Calculated properties

| Formula | Symmetry | System | Method | Remark | Result |
|---|---|---|---|---|---|
| isolated Ca⁰–Cd⁰ atom pair | - | lowest-energy electronic solution found, vs. two non-interacting atoms | scalar-relativistic LDA | not checked against measurements | interatomic potential at 3.25 Å -0.254 eV |
| 180° polarization domain wall on (11-20) in wurtzite-structure AgI | - | armchair IDB, ε_11 = ε_22 = +3% (3 = polar axis) | HSE06 on r²SCAN+rVV10 geometries | not checked against measurements; small changes of the gap are unreliable | calculated band gap (of a single domain, on the supercell's k-mesh) 2.56 eV; calculated band gap (with the walls, on the supercell's k-mesh) 2.50 eV; valence band edge relative to the single-domain value -0.01 eV; CBM relative to the single-domain CBM -0.07 eV |
| bare C54-TiSi2(001) slab | - | reaction MoCl5 → MoCl4* + Cl* at a full inhibitor layer of butanethiol (bound by BuSH → C4H9S* + H*; 5.1 per nm²), less one molecule per cell,, surface cell area 1.57 nm², p = 10 Pa | transition-state theory on optB88-vdW//r²SCAN+rVV10 | not checked against measurements; no saddle was found; the product can fall back, so it assumes a further step that takes 1 s; the products lie above the transition state; the slab has a lower form; with estimated vibrations | log10 of the net rate per site in s⁻¹ at 250 °C, ignoring competing reactions -9.4; log10 of the net rate per site in s⁻¹ at 400 °C, ignoring competing reactions -7.7; log10 of the net rate per site in s⁻¹ at 550 °C, ignoring competing reactions -8.6 |
| gas-phase dissociative electron attachment e⁻ + SiMeBr → SiMe + Br⁻ | - | - | ωB97M-V//ωB97X-D3(BJ) | not checked against measurements | thermodynamic threshold energy at 0 K 0.63 eV |
| missing O atom with Se added, near the boundary of amorphous SiO2 on amorphous InGaZnO4 (model 2) | - | 1.2 Å deep in a-InGaZnO4, measured from interface 1 | HISS | one site in one model; not checked against measurements | energy required to remove the Se atom to a free neutral atom at fixed defect charge 0 3.99 eV; selenium binding energy (positive when bound, relative to the free atom) for E_F at the bottom of the conduction band of amorphous InGaZnO4 3.99 eV |
| gas-phase dissociation Al(EtCp)Me2⁻ (rearranged) → AlMe2 + EtCp⁻ | - | - | ωB97M-V//ωB97X-D3(BJ) | not checked against measurements; the ion is at best metastable | dissociation energy D_0 1.63 eV |
| gas-phase reaction cyclo[C(CH(CH3)2)CH2CH2C(CH3)CHCH] → cyclo[C(C(CH2)(CH3))CH2CH2C(CH3)CHCH] + H2 | - | - | PBE0-D3(BJ) | not checked against measurements | ΔH_rxn at 298 K 115.3 kJ/mol; Δ_rS(298 K, 1 bar) 122 J/(mol K) |
| Si2N2O | Cmc21 | P on Si's site, charge -1, atom: P with 1 O at 1.61 Å and 2 N at 1.76 to 1.78 Å, part of the defect | r2SCAN meta-GGA | - | ground-state Bader charge of P 2.10 e |
| thermal ALD of CoSi2 on Si-terminated CoSi2(111) using CoCl2(TMEDA) followed by SiH3N(CH3)2 | - | doses: 10 Pa for 2 s then 100 Pa for 10 s, with 5 s purges, tmeda: tetramethylethylenediamine | a mean-field microkinetic model on optB88-vdW//rev-vdW-DF2 (worse than guessing on published processes) | this model missed its lab check; growth from the precursor alone may be false; the precursor already loosens a ligand as it lands; the model has no sink for the precursor's carbon, so any that stays limits growth; no sign that the precursor is stable; some by-products' volatility is assumed; saturation is unsure, as dense layers rebuild the surface; a dose's limit may be the assumed depth at some temperatures | top of the ALD temperature window over a 50 to 400 °C sweep 400 °C |
| gaseous SnCl4⁺ | - | doublet, cation of: tin tetrachloride | ωB97X-D3(BJ) | - | Hirshfeld charge of the tin atom 0.70 e; minimum Hirshfeld charge on a single Cl atom 0.01 e; most positive chlorine Hirshfeld atomic charge 0.14 e; spin population (Hirshfeld) of the tin atom 0.01; lowest Hirshfeld spin population among the chlorine atoms 0.00; max. Hirshfeld spin on any one Cl atom 0.50 |
| InGaZnO4 (amorphous, quench rate = 3 K/ps) | - | Ga atom (bonded to 4 O; 2.33 Å from the defect) at interstitial H (charge -1; as a hydroxyl; nearest metals Zn at 2.3 Å, Ga at 2.3 Å, In at 2.5 Å, Ga at 2.8 Å and In at 2.8 Å) | r2SCAN meta-GGA | not checked against measurements; a learned potential made the glass; it may ionize in a larger cell; metals trap two of the electrons, and in HSE06 such forms are almost never as stable as charge +1; without the cell's charged background, about 0.2 eV higher per unit of positive charge; with the core hole its sign may differ | Ga 1s XPS binding energy shift (initial-state approximation) referenced to the mean of all Ga sites in the defect-free film -0.06 eV; Ga 1s binding energy shift in the initial-state approximation, relative to the same atom without the defect -0.01 eV |
| the gas-phase dissociation HNO3 → NO3 + H | - | parent molecule: nitric acid | B2GP-PLYP-D3(BJ)//ωB97X-D3(BJ) | not checked against measurements | bond dissociation energy D_0 4.30 eV |